Simulation summary

| crystal | symmetry | functional | ion-clamped dielectric constant (r²SCAN) |
|---|---|---|---|
| PtGeSe | P213, cubic | r2SCAN | 20.10 |
| dimercury sulfate (Hg2SO4) | P2/c, monoclinic | r2SCAN | 3.79 |
| WHfSe4Cl2 | C2, monoclinic | r2SCAN | 7.31 |
| Zn3Be4O7 | P21 | r2SCAN | 3.46 |
| Nb2NaKTe4 | Pnnm, orthorhombic | r2SCAN | 13.34 |
| HfAlF7 | P21/c, monoclinic | r2SCAN | 2.28 |
| SnIn2ZnN4 | Pmn21, orthorhombic | r2SCAN | 8.64 |
| Ca2Sr2BaSi2N6 | C2/c, monoclinic | r2SCAN | 5.03 |